Computed values

pristine W(110), surface W atom (bonded to 10 W, and to O of the adsorbate; 0.1 Å above the adsorbate-free surface's top heavy atom; one of 2 alike) beside intact adsorbed hexafluoroacetylacetone (enol), surface concentration Γ = 0.88 nm⁻²
functional: RPBE ΔSCF on r2SCAN+rVV10 geometries
remark: its lab check passed, but had no case like this
W 4f7/2 BE (vs. E$_F$, one-point calibration to experiment): 31.39 eV
W 4f7/2 binding energy shift relative to the substrate peak: 0.00 eV